reaction Ru(cymene)(chd)(g) + 32 H2O(g) → Ru(s) + 16 CO2(g) + 43 H2(g), chd: 1,3-cyclohexadiene, cymene: p-cymene by RPBE//rev-vdW-DF2 (remark: this method missed its lab check, putting depositions too far uphill) → electronic energy of reaction 13.96 eV, ΔG at 200 °C with each gas at 1 bar -7.12 eV, ΔG at 300 °C with each gas at 1 bar -9.91 eV, ΔG at 400 °C with each gas at 1 bar -12.83 eV
reaction Mo(N(CH3)2)4(g) + 8/3 AlH3(N(CH3)3)(g) → Mo(s) + 8/3 AlH2(N(CH3)2)(g) + 8/3 N(CH3)3(g) + HN(CH3)2(g) + 1/2 H2(g) + 1/6 N2(g) + 2/3 CH4(g) by RPBE//rev-vdW-DF2 (remark: this method missed its lab check, putting depositions too far uphill) → electronic energy of reaction -1.64 eV, ΔG at 200 °C with each gas at 1 bar -4.56 eV, ΔG at 300 °C with each gas at 1 bar -5.14 eV, ΔG at 400 °C with each gas at 1 bar -5.71 eV
reaction AlH3(N(CH3)3)(g) + 1/2 [RhCl3]2(g) → Rh(s) + AlCl3(g) + N(CH3)3(g) + 3/2 H2(g) by optB88-vdW//rev-vdW-DF2 (remark: this method missed its lab check, putting depositions too far uphill) → electronic energy of reaction -4.55 eV, ΔG at 200 °C with each gas at 1 bar -5.75 eV, ΔG at 300 °C with each gas at 1 bar -5.97 eV, ΔG at 400 °C with each gas at 1 bar -6.20 eV